DFT results

an intermediate species in the vapor-phase ligand exchange of BCl3 with AlH3 producing BHCl2 and AlH2Cl (spin multiplicity 1, containing both the breaking and the forming bonds) was studied in PW6B95-D3(BJ)//ωB97X-D3(BJ) (remark: not checked against measurements), where its enthalpy at 298 K with respect to the infinitely separated reactants equals -103.1 kJ/mol.
Within harmonic transition-state theory on RPBE//rev-vdW-DF2, SiH3Br* → SiH2Br* + H* on the Si-terminated tetragonal MoSi2(112) surface is found to have a log10 of the reverse rate constant in s⁻¹ at 300 °C, per site at unit coverages of -1.7 and a log10 of the fraction of gas-phase collisions with the surface that lead to reaction at 300 °C of -9.5.